LDA predicts that ScAlO3 (space group P63/mmc) has a softest optical mode frequency at q = 0 (negative if unstable) of -52.17 cm⁻¹.

TASK predicts that KAgO₂ (space group Pmmm, orthorhombic) ((001)-plane biaxial strain: -3%, cell clamped out of plane) has a mh* (harmonic average over directions) of 1.775 m_0.